DFT results

formula  symmetry  case  method  remark  ⁵⁷Fe isotropic HFC constant [MHz]  axial component T of the ⁵⁷Fe hyperfine tensor (A∥ = a_iso + 2T) [MHz]
monoclinic hafnium oxide  -  Fe_i, charge -1, spin 1/2, about C1 symmetry, nucleus: Fe with 4 O at 1.95 to 2.20 Å and 5 Hf at 2.55 to 2.74 Å, part of the defect and with the most spin  DD-PBE0 on HSE06 geometries  transition-metal guests' couplings missed their lab check; the orbital term is left out, and may be large  -30.0  -10.1
β-silicon nitride  P6_3/m  Fe_Si, charge +1, spin 5/2, about Cs symmetry, nucleus: Fe with 4 N at 1.84 to 2.00 Å, part of the defect and with the most spin  DD-PBE0 on HSE06 geometries  transition-metal guests' couplings missed their lab check; a state with opposed spins is lower; not HSE06's ground state; the orbital term is left out, and may be large  -10.9  -1.64
c-silicon  -  (H_i + Fe_i) complex, charge +2, spin 3/2, about Cs symmetry, nucleus: Fe with 10 Si at 2.42 to 2.81 Å, part of the defect and with the most spin  HSE  transition-metal guests' couplings missed their lab check; the orbital term is left out, and may be large  -14.6  -1.76